DFT results

Within LDA, NiCu2Ag2 (space group Cm, No. 8) (remark: doubtful: it includes the strain energy of another functional's geometry) is found to have a heat of formation of 0.2 eV per atom.

Within HSE06, MoIrNiZn (space group I-4m2) is found to have a heat of formation of -0.1 eV per atom.

Au2Sb (space group Fm-3m, No. 225) was studied in r2SCAN, where its heat of formation equals 0.1 eV per atom.

Li5Se (space group P-62m, No. 189) was studied in vdW-DF2, where its heat of formation equals -0.5 eV per atom.

Within LDA, YScB4 (space group P6/mmm) is found to have a heat of formation of -0.8 eV per atom.

ordered Mg0.25Cd0.5Zn0.25Te (space group R3m, No. 160) was studied in MACE-MPA-0 (machine-learned potential), where its heat of formation equals -0.6 eV per atom.

Lu3GeSe2 (space group Immm, No. 71) was studied in r2SCAN, where its heat of formation equals -1.7 eV per atom.

Within vdW-DF2, SrSnTeO6 (space group P312, No. 149) is found to have a heat of formation of -1.9 eV per atom.

CaSe3 (space group Pc) was studied in HSE06, where its heat of formation equals -1.0 eV per atom.

Within r2SCAN, Ti3VC3N (space group R3m) is found to have a heat of formation of -1.2 eV per atom.

WHfS2Se2 (space group R3m, No. 160) was studied in RPA@r2SCAN, where its heat of formation equals -1.0 eV per atom.

BaSr2O3 (space group P-3m1, No. 164) was studied in PBEsol+D3(BJ) (remark: doubtful: it includes the strain energy of another functional's geometry), where its heat of formation equals -2.8 eV per atom.